Simulation summary

PBEsol gives IrNi5Cu2Al8 in Cmmm (+1% biaxial strain in the (001) plane) a cell volume per atom of 12.4 Å³/atom. LDA predicts that schafarzikite-type NiSb2O4 (remark: not the ground state) has a largest single-site spin moment (m_max) of 1.512 μB. PET-OMAD-S+D3(BJ) (machine-learned potential) predicts that ZrSi4C5 in R3m, #160 has a cell volume per atom of 11.2 Å³/atom. PBE gives tetragonal SrTiO3 a formation energy of -3.15 eV atom⁻¹. Measurements on SrTiO3 (perovskite, Pm-3m) find a formation enthalpy of -397 kcal/mol (298 K).